[DFT (r2SCAN)] Pb₂CuPuO₈ (C2/m, No. 12): me* along b = 0.54 m0, effective mass of electrons at an angle of 2° to the normal of the ab plane = 0.88 m0, electron m* at 2° relative to the a axis = 6.3 m0
[r²SCAN+rVV10] C8H6ClN3O2S4 (P-1): effective electron mass along a direction 2° from [010] = 1.9 m0, electron m* at 9° relative to the a axis = 34 m0
[DFT (r2SCAN)] YAu₂O₄ (C2/c, No. 15): effective mass of electrons at an angle of 6° to the normal of the ab plane = 2.5 m0, electron m* at 6° relative to the a axis = 3.8 m0, me* along b = 4.3 m0
[DFT (r2SCAN)] SrSO3 (Pnma): me* along c = 1.2 m0, electron effective mass along [100] = 2.0 m0, me* along b = 2.8 m0
[r²SCAN+U] ordered Sr₀.₂₅Ca₀.₇₅VO₃ (Pm, No. 6): effective mass mn* for electrons 16° away from [101] = 0.67 m0, effective mass mn* for electrons 15° away from [101̄] = 0.80 m0, me* along b = 6.4 m0
[r²SCAN+rVV10] C16H20CuN14 (P-1): effective mass mn* for electrons 4° away from [101] = 12 m0
[r²SCAN+U+rVV10] Rb₂CrI₅ (Cm, No. 8): effective mass mn* for electrons 3° away from [101̄] = 3.2 m0, me* along b = 4.3 m0, effective mass mn* for electrons 17° away from [101] = 5.8 m0
[r²SCAN+U+rVV10] Cs₂MoI₂Cl₄ (I4/mmm, No. 139): me* in the ab plane = 4.1 m0
[r²SCAN+rVV10] K₂InP₂S₇ (C2/m, No. 12): me* along b = 0.65 m0, me* at 2° from c = 1.1 m0, effective electron mass at 2° to the a* axis = 16 m0
[DFT (r2SCAN)] CmBS3 (Pna21): electron effective mass along [100] = 2.2 m0, me* along b = 4.7 m0, me* along c = 4.8 m0
[DFT (r2SCAN)] ZnSnAsP (Cc, No. 9): me* at 18° from c = 0.064 m0, me* along b = 0.069 m0, effective electron mass at 18° to the a* axis = 0.077 m0
[r²SCAN+rVV10] K₂AuSbCl₆ (P1, No. 1): effective mass mn* for electrons 19° away from [111̄] = 0.87 m0, effective mass of electrons at an angle of 27° to the normal of the ab plane = 1.5 m0, me* at 22° from the (010) plane normal = 1.8 m0